Computed values

| crystal | space group | case | method | minimum optical phonon frequency ω_min at the Γ point (imaginary modes negative) [cm^-1] |
|---|---|---|---|---|
| Mo-Cu-Al compound MoCu4Al3 | P4/mmm, No. 123 | - | r2SCAN meta-GGA | 115.5 |
| NaAlAsH | P63mc | at 3 GPa | PBE0 | 69.00 |